## α-cristobalite SiO2(101) with 4.9 single silanols per nm², band of the antisymmetric C-H stretch of CH3 bonded to C (4 modes per cell) at the reacting site after the step O-HfCl3* + iPrOH → O-HfCl2(OiPr)* + HCl (earlier: HfCl4 binds at O-H and loses Cl as HCl), 1.6 nm² cell
r2SCAN+rVV10 results
remark: such values missed their lab check in r2SCAN+rVV10; the product may have lower forms
harmonic wavenumber of the band's lowest mode: 3094 cm-1
harmonic wavenumber of the band's highest mode: 3113 cm-1